Simulation summary

When interstitial Pt in wurtzite GaN (P63mc) (net spin 0 μB at charge +4 and 1 μB at charge +3) is calculated with DD-r2SCAN (remark: one charge is never the lowest (negative U); such values missed their lab check), the vertical emission energy for recombination of a conduction band electron with the defect in charge state +4 is 2.36 eV and the vertical photoionisation energy for hole release from charge state +4 is 1.33 eV.
We ran DD-r2SCAN on selenium at a substitutional site in Si (net spin 0 μB at charge +2 and 1 μB at charge +1) (remark: such values missed their lab check) and found that its vertical emission energy for recombination of a conduction band electron with the defect in charge state +2 is 0.66 eV, its vertical photoionisation energy for electron release from charge state +1 is 0.72 eV, its vertical photoluminescence energy for hole capture at charge +1 is 0.43 eV and its vertical photoionisation energy for hole release from charge state +2 is 0.49 eV.
When interstitial H next to interstitial N in monoclinic HfO2 (P21/c) (net spin 1 μB at charge -1 and 0 μB at charge -2, in a metastable form at charge -2) is calculated with DD-r2SCAN (remark: one charge is never the lowest (negative U); the same atoms are lower as another defect; such values missed their lab check), the vertical emission energy for recombination of a conduction band electron with the defect in charge state -1 is 1.47 eV and the vertical photoionisation energy for electron release from charge state -2 is 4.86 eV.
When a tellurium substitutional on oxygen in monoclinic Ga2O3 (on the O site with 3 Ga neighbours at a mean 1.91 Å, net spin 0 μB at charge +2 and 1 μB at charge +1) is calculated with HISS (remark: a lower electronic state was found; one charge is never the lowest (negative U); the host also self-traps holes; such values missed their lab check), the vertical photoluminescence energy for hole capture at charge +1 is 0.85 eV and the vertical photoionisation energy for hole release from charge state +2 is 4.99 eV.
We ran HISS on a copper substitutional on silicon in 4H-SiC (on the hexagonal site of Si, net spin 3 μB at charge 0 and 2 μB at charge -1) (remark: such values missed their lab check) and found that its vertical emission energy for recombination of a conduction band electron with the defect in charge state 0 is 1.86 eV, its vertical photoionisation energy for electron release from charge state -1 is 2.46 eV, its vertical photoluminescence energy for hole capture at charge -1 is 1.22 eV and its vertical photoionisation energy for hole release from charge state 0 is 1.82 eV.
When a complex of a magnesium substitutional on silicon and a vacancy on the nitrogen sublattice in β-Si3N4 (on the N site with 3 Si neighbours at a mean 1.74 Å, net spin 1 μB at charge -2 and 0 μB at charge -3) is calculated with DD-r2SCAN (remark: the pair isn't bound at some charges; such values missed their lab check), the vertical emission energy for recombination of a conduction band electron with the defect in charge state -2 is 0.54 eV, the vertical photoionisation energy for electron release from charge state -3 is 2.23 eV, the vertical photoluminescence energy for hole capture at charge -3 is 4.72 eV and the vertical photoionisation energy for hole release from charge state -2 is 6.41 eV.
When a selenium substitutional on oxygen in alpha-Al2O3 (net spin 0 μB at charge +6 and 1 μB at charge +5) is calculated with HISS (remark: it has rearranged away from the named sites; an unsure charge correction; such values missed their lab check), the vertical emission energy for recombination of a conduction band electron with the defect in charge state +6 is 5.71 eV and the vertical photoionisation energy for hole release from charge state +6 is 3.74 eV.
When a silver substitutional on gallium in monoclinic Ga1 In1 O4 Zn1 (P2/m) (with its cations ordered, net spin 1 μB at charge +1 and 0 μB at charge 0) is calculated with DD-r2SCAN (remark: such values missed their lab check), the vertical emission energy for recombination of a conduction band electron with the defect in charge state +1 is 2.04 eV, the vertical photoionisation energy for electron release from charge state 0 is 4.07 eV and the vertical photoionisation energy for hole release from charge state +1 is 2.05 eV.